First-principles data

amorphous ternary oxide containing indium and zinc in a mole ratio of 1 to 5, Zn atom (bonded to 4 O; 3.48 Å from the defect) at an O vacancy holding one H (charge +1; as H on metal; the missing O was bonded to 2 In and 2 Zn; nearest metals Zn at 2.0 Å, Zn at 2.0 Å, In at 2.2 Å, In at 2.9 Å and Zn at 3.2 Å)
functional: LAK on r2SCAN geometries
remark: such values missed their lab check; a learned potential made the glass
quadrupole coupling C_Q of ⁶⁷Zn: -15.1 MHz

amorphous indium gallium zinc oxide with an atomic ratio of In:Ga:Zn = 5:1:3, Zn atom (bonded to 4 O at 1.90 to 1.99 Å), quenched structure 6, no defects
functional: r2SCAN with semicore states
remark: such values missed their lab check; a learned potential made the glass
quadrupole coupling C_Q of ⁶⁷Zn: -15.5 MHz

amorphous ternary oxide containing gallium and zinc in a mole ratio of 2 to 1, Zn atom (bonded to 4 O; 3.33 Å from the defect) at an O vacancy holding one H (charge -1; as H on metal; the missing O was bonded to 3 Ga; nearest metals Ga at 1.5 Å, Ga at 2.0 Å, Zn at 2.7 Å, Ga at 2.8 Å and Zn at 3.4 Å)
functional: HSE06 on r2SCAN geometries
remark: such values missed their lab check; a learned potential made the glass; metals trap two of the electrons
quadrupole coupling C_Q of ⁶⁷Zn: 16.6 MHz

amorphous ternary oxide containing gallium and zinc in a mole ratio of 1 to 5, Zn atom (bonded to 4 O; 3.10 Å from the defect) at an O vacancy with one H 2.3 Å away (charge -1; as H on metal; the missing O was bonded to 2 Ga and 1 Zn; the metals nearest to the vacant site are Ga at 1.6 Å, Ga at 1.8 Å, Zn at 2.5 Å, Zn at 2.9 Å and Zn at 3.3 Å)
functional: HSE06 on r2SCAN geometries
remark: such values missed their lab check; a learned potential made the glass; metals trap two of the electrons, and in HSE06 such forms are almost never as stable as charge +1
quadrupole coupling C_Q of ⁶⁷Zn: -8.0 MHz

amorphous ternary oxide containing indium and zinc in a mole ratio of 2 to 1, Zn atom (bonded to 5 O; 3.98 Å from the defect) at an O vacancy (charge +2; the missing O was bonded to 4 In; nearest metals In at 2.3 Å, In at 2.4 Å, In at 2.5 Å, In at 2.8 Å and Zn at 3.4 Å)
functional: HSE06 on r2SCAN geometries
remark: such values missed their lab check; a learned potential made the glass
quadrupole coupling C_Q of ⁶⁷Zn: 18.6 MHz

amorphous ternary oxide containing gallium and zinc in a mole ratio of 1 to 2, Zn atom (bonded to 5 O; to 4 O without the defect; 2.69 Å from the defect) at interstitial H (charge -1; as a hydroxyl; nearest metals Zn at 2.3 Å, Zn at 2.4 Å, Zn at 2.6 Å, Zn at 2.7 Å and Ga at 3.0 Å)
functional: LAK on r2SCAN geometries
remark: such values missed their lab check; a learned potential made the glass; metals trap two of the electrons, and in HSE06 such forms are almost never as stable as charge +1; includes a lasting rearrangement of the glass
quadrupole coupling C_Q of ⁶⁷Zn: 9.1 MHz

amorphous ternary oxide containing indium and zinc in a mole ratio of 1 to 2, Zn atom (bonded to 4 O; 2.74 Å from the defect) at an O vacancy (charge 0; the missing O was bonded to 2 In and 2 Zn; nearest metals Zn at 1.7 Å, In at 2.1 Å, In at 2.1 Å, Zn at 2.7 Å and Zn at 3.3 Å)
functional: r2SCAN meta-GGA
remark: such values missed their lab check; a learned potential made the glass; it may ionize in a larger cell
quadrupole coupling C_Q of ⁶⁷Zn: 26.3 MHz
field-gradient asymmetry η: 0.24

amorphous ternary oxide containing gallium and zinc in a mole ratio of 1 to 1, Zn atom (bonded to 4 O; 2.36 Å from the defect) at interstitial H (charge -1; as a hydroxyl; nearest metals Zn at 2.4 Å, Zn at 2.4 Å, Zn at 2.6 Å, Zn at 2.7 Å and Zn at 3.2 Å)
functional: LAK on r2SCAN geometries
remark: such values missed their lab check; a learned potential made the glass; metals trap two of the electrons; includes a lasting rearrangement of the glass
quadrupole coupling C_Q of ⁶⁷Zn: 40.0 MHz

amorphous In-Ga-Zn oxide (In:Ga:Zn = 2:1:2), Zn atom (bonded to 4 O; 3.28 Å from the defect) at an O vacancy holding two H (charge +2; as one H on metal and a hydroxyl; the missing O was bonded to 2 In and 1 Zn; nearest metals In at 1.8 Å, Zn at 2.5 Å, Zn at 2.7 Å, In at 2.8 Å and Zn at 3.2 Å)
functional: r2SCAN meta-GGA
remark: such values missed their lab check; a learned potential made the glass; the structure isn't a minimum in HSE06; includes a lasting rearrangement of the glass; the sign means little, as η is near 1
quadrupole coupling C_Q of ⁶⁷Zn: 10.8 MHz
field-gradient asymmetry η: 1

amorphous indium gallium zinc oxide with an atomic ratio of In:Ga:Zn = 1:1:4, Zn atom (neighbours O at 1.92, 1.93, 1.97 and 1.99 Å; nearest metal Ga at 3.14 Å; 2.4 Å from the defect) at interstitial H (charge +1; as a hydroxyl; nearest metals Zn at 2.4 Å, Ga at 2.4 Å, Zn at 2.6 Å, In at 2.7 Å and Ga at 3.3 Å)
functional: r2SCAN meta-GGA
remark: such values missed their lab check; a learned potential made the glass; includes a lasting rearrangement of the glass
quadrupole coupling C_Q of ⁶⁷Zn: -9.8 MHz
field-gradient asymmetry η: 0.24

amorphous indium gallium zinc oxide with an atomic ratio of In:Ga:Zn = 2:1:3, Zn atom (bonded to 4 O at 1.99 to 2.02 Å), quenched structure 7, no defects
functional: r2SCAN with semicore states
remark: such values missed their lab check; a learned potential made the glass
quadrupole coupling C_Q of ⁶⁷Zn: 19.7 MHz

amorphous indium gallium zinc oxide with an atomic ratio of In:Ga:Zn = 1:3:6, Zn atom (bonded to 4 O; 3.60 Å from the defect) at an O vacancy holding one H (charge -1; as H on metal; the missing O was bonded to 4 Zn; nearest metals Zn at 1.6 Å, Zn at 1.8 Å, Zn at 1.8 Å, Zn at 2.3 Å and Zn at 3.1 Å)
functional: LAK on r2SCAN geometries
remark: such values missed their lab check; a learned potential made the glass; metals trap two of the electrons, and in HSE06 such forms are almost never as stable as charge +1; the sign means little, as η is near 1
quadrupole coupling C_Q of ⁶⁷Zn: -27.4 MHz

amorphous In-Ga-Zn oxide (In:Ga:Zn = 1:4:1), Zn atom (bonded to 4 O; 2.54 Å from the defect) at interstitial H (charge +1; as a hydroxyl; nearest metals Ga at 2.4 Å, Zn at 2.5 Å, In at 2.6 Å, In at 2.8 Å and Zn at 3.4 Å)
functional: HSE06 on r2SCAN geometries
remark: such values missed their lab check; a learned potential made the glass
quadrupole coupling C_Q of ⁶⁷Zn: 25.7 MHz

amorphous In-Zn oxide (In:Zn = 1:3), Zn atom (bonded to 5 O at 1.93 to 2.22 Å), defect-free, quenched sample 5
functional: r2SCAN with semicore states
remark: such values missed their lab check; a learned potential made the glass
quadrupole coupling C_Q of ⁶⁷Zn: 17.1 MHz

low-density a-InGaZnO$_4$ (ρ = 5.53 g/cm³), Zn atom (bonded to 4 O; 3.58 Å from the defect) at two interstitial H from a split H2 (charge 0; as one H on metal and a hydroxyl; the metals nearest to either H are Zn at 1.7 Å, Zn at 1.7 Å, Zn at 2.3 Å, Ga at 2.4 Å and Ga at 2.6 Å)
functional: r2SCAN meta-GGA
remark: such values missed their lab check; a learned potential made the glass
quadrupole coupling C_Q of ⁶⁷Zn: -27.9 MHz
field-gradient asymmetry η: 0.86

amorphous indium gallium zinc oxide with an atomic ratio of In:Ga:Zn = 3:1:2, Zn atom (bonded to 5 O; 3.65 Å from the defect) at an O vacancy (charge +2; the missing O was bonded to 4 In; nearest metals In at 2.3 Å, In at 2.4 Å, In at 2.5 Å, In at 2.6 Å and Ga at 3.5 Å)
functional: LAK on r2SCAN geometries
remark: such values missed their lab check; a learned potential made the glass
quadrupole coupling C_Q of ⁶⁷Zn: 19.0 MHz

amorphous indium gallium zinc oxide with an atomic ratio of In:Ga:Zn = 2:3:1, Zn atom (bonded to 5 O; 3.98 Å from the defect) at an O vacancy (charge 0; the missing O was bonded to 2 In, 1 Ga and 1 Zn; nearest metals Zn at 1.6 Å, Ga at 1.7 Å, In at 2.4 Å, In at 2.6 Å and In at 3.5 Å)
functional: HSE06 on r2SCAN geometries
remark: such values missed their lab check; a learned potential made the glass
quadrupole coupling C_Q of ⁶⁷Zn: 37.5 MHz

amorphous indium gallium zinc oxide with an atomic ratio of In:Ga:Zn = 5:1:6, Zn atom (neighbours O at 1.90, 1.94 and 1.99 Å; H at 1.81 Å; nearest metal Zn at 2.88 Å; 1.74 Å from the defect) at an O vacancy holding one H (charge +1; as H on metal; the missing O was bonded to 2 In and 2 Zn; nearest metals Zn at 1.7 Å, In at 2.0 Å, In at 2.6 Å, Zn at 2.8 Å and Zn at 3.0 Å)
functional: r2SCAN meta-GGA
remark: such values missed their lab check; a learned potential made the glass
quadrupole coupling C_Q of ⁶⁷Zn: 25.6 MHz
field-gradient asymmetry η: 0.22